Calculated properties

formula; space group; theory; result; measured
Be5Te3Se2; I-4m2; r2SCAN shifted to the HSE06 gap; "static index of refraction (electronic only) 2.53; high-frequency dielectric constant 6.39; real refractive index (589 nm) 2.65; long-wavelength birefringence 0.010; birefringence at 589 nm 0.014; direct absorption edge (α = 1 μm⁻¹) 3.94 eV"; -
monoclinic AlHBr4; C2/c, #15; r2SCAN+rVV10 shifted to the HSE06 gap; "static index of refraction (electronic only) 1.84; high-frequency dielectric constant 3.37; real refractive index (589 nm) 1.87; long-wavelength birefringence 0.204; birefringence at 589 nm 0.222; Abbe number V_d 32"; -
orthorhombic bismuth indate; Pna21, #33; r2SCAN shifted to the HSE06 gap; "static index of refraction (electronic only) 2.27; high-frequency dielectric constant 5.14; real refractive index (589 nm) 2.35; long-wavelength birefringence 0.062; birefringence at 589 nm 0.070; Abbe number V_d 20"; -
orthorhombic Cs2MnVS4; Fddd, #70; r2SCAN+rVV10 shifted to the HSE06 gap; "static index of refraction (electronic only) 2.11; high-frequency dielectric constant 4.45; real refractive index (589 nm) 2.43; long-wavelength birefringence 0.351; birefringence at 589 nm 0.916; direct absorption edge (α = 1 μm⁻¹) 2.25 eV"; -
tetragonal RbLiZnS2; I-4m2, #119; r2SCAN shifted to the HSE06 gap; "static index of refraction (electronic only) 2.05; high-frequency dielectric constant 4.20; real refractive index (589 nm) 2.12; long-wavelength birefringence 0.051; birefringence at 589 nm 0.060; Abbe number V_d 20"; -
tetragonal Cs4Mn3F10; I4/mmm, #139; r2SCAN+U shifted to the HSE06 gap; "static index of refraction (electronic only) 1.56; high-frequency dielectric constant 2.45; real refractive index (589 nm) 1.58; long-wavelength birefringence 0.000; birefringence at 589 nm 0.000; Abbe number V_d 73"; -
monoclinic palladium(II) fluoride; P21/c, #14; r2SCAN+rVV10 shifted to the HSE06 gap; "static index of refraction (electronic only) 2.02; high-frequency dielectric constant 4.09; real refractive index (589 nm) 2.19; long-wavelength birefringence 0.307; birefringence at 589 nm 0.344; direct absorption edge (α = 1 μm⁻¹) 2.76 eV"; -
manganese cordierite Mn2Al4Si5O18; -; r2SCAN+U shifted to the HSE06 gap; "static index of refraction (electronic only) 1.53; high-frequency dielectric constant 2.34; real refractive index (589 nm) 1.54; long-wavelength birefringence 0.026; birefringence at 589 nm 0.027; Abbe number V_d 71"; refractive index 1.558 (cordierite, single crystal, at 589 nm, greatest principal value)